Calculations on the etch step (*O)3Si(OH) + HF(g) + NH3(g) → (*O)3SiF + H2O(g) + NH3(g) (HF replacing OH, with NH3 as the proton's relay) on trimethylsilylated amorphous SiO₂ (2.1 OSi(CH3)3 nm⁻², 2.1 OH nm⁻²) (at the Si that starts bonded to O at 1.60, O at 1.61, O at 1.62 and O at 1.65 Å, whose 1.62 Å bond breaks, 1.45 nm² cell) with HSE06-D3(BJ)//r2SCAN+rVV10 with a CCSD(T) cluster correction (remark: r2SCAN+rVV10 missed its lab check on barriers; one patch of a glass that a learned potential made; one site of one small amorphous model) yield a ΔE‡ measured from the separated reactants of -0.28 eV and a reverse barrier height measured from the adsorbed product state of 0.92 eV.